According to r2SCAN, a Co dopant on a La site (Co(La)) in hexagonal La2O3 (P-3m1) (spin-polarized, total moment 3 μB at charge state -1 and 2 μB at charge state -2, not the lowest-energy structure but a metastable one at charge state -2) (remark: it has rearranged away from the named sites; one vibration describes it poorly; from an extrapolated curve; such values missed their lab check) has a Huang–Rhys factor on the q = -2 potential energy surface, starting from the q = -1 structure of 65.
At the r2SCAN with HSE06 band edges level, Ir on C's site in Si2CN4 (Aea2) (remark: spin-orbit coupling matters here, and is left out; less sure for a partly filled d or f shell; the host's gap may be too narrow) shows a (+/0) defect level above the top of the valence band of 1.69 eV, a (+/0) defect level below the bottom of the conduction band of 4.08 eV, a (0/−) defect level above the top of the valence band of 2.56 eV, a (0/−) defect level below the bottom of the conduction band of 3.21 eV, a (−/2−) defect level above the top of the valence band of 4.10 eV and a (−/2−) defect level below the bottom of the conduction band of 1.67 eV.